First-principles data

With PBE+D2, we obtain for the point defect N$_{O}$ (site 2 of 3) in Al$_2$O$_3$ (space group #160) (under -2% of biaxial strain in the (0001) plane, 16.7% N) a calculated width of the largest electronic gap close to E$_F$ of 2.484 eV and a calculated gap between the highest occupied and lowest unoccupied levels of 0.000 eV. Experiment gives undoped Al2O3 (phase not stated) a band gap of 8.9 eV.

With HSE06, we obtain for the point defect Br$_{O}$ (site 2 of 3) in Pb$_2$ZrTiO$_6$ (space group #107) (1 in 18) (remark: doubtful) a total spin moment m$_s$ of the cell of 1 μB.